We ran HSE06 on rhombohedral aluminium carbide (R3̄m) and found that its computed lowest direct bandgap is 2.90 eV, its calculated density is 2.99 g/cm³ and its energy relative to competing phases is -177 meV per atom. In experiments on Al4C3 (R-3m), the density is 2.95 g/cm³ (D71).
When rutile SnO2 (P42/mnm) is calculated with HSE06, the computed lowest direct bandgap is 2.82 eV and the computed SOC-corrected band gap is 2.83 eV. Experimentally, it has a band gap of 3.5 eV (approximate) and a band gap of 3.7 eV (n-type).
When Ga2SiSe (I-42d) is calculated with HSE06, the computed lowest direct bandgap is 1.86 eV.
We ran HSE06 on CdSc₂Se₄ (Fd3̄m) and found that its computed lowest direct bandgap is 1.37 eV and its computed SOC-corrected band gap is 1.22 eV.
When GeLaO₆Sb (P312) is calculated with HSE06, the computed lowest direct bandgap is 5.72 eV.
When La₃O₆Sc (P2₁/c) is calculated with HSE06, the computed lowest direct bandgap is 5.92 eV.
We ran HSE06 on CsO₆SbTe (P312) and found that its computed lowest direct bandgap is 4.80 eV, its computed SOC-corrected band gap is 4.58 eV, its calculated density is 4.85 g/cm³ and its energy relative to competing phases is 7 meV per atom.
When Ag2ZnSnSe2S2 (P1) is calculated with HSE06, the computed lowest direct bandgap is 1.33 eV and the computed SOC-corrected band gap is 1.31 eV.